The (100) surface of LuFe2Si2 (I4/mmm) (3.9 Å film) was studied in HSE12s, where its calculated bandgap equals 0.00 eV. Within DFT-HSE06, a slab model of the (110) surface of Ag1 Al3 Y4 (about 10 Å thick, with indium in place of the outermost aluminum) is found to have a calculated bandgap of 0.00 eV. The (001) face of Co1 Cu2 (P2/m, no. 10) (film thickness 6.2 Å) was studied in DFT-HSE06, where its calculated bandgap equals 0.00 eV. Within DFT-HSE06, the (010) face of Rh6 Sc5 Zr1 (Cmmm, no. 65) (film thickness 6.7 Å) is found to have a calculated bandgap of 0.00 eV.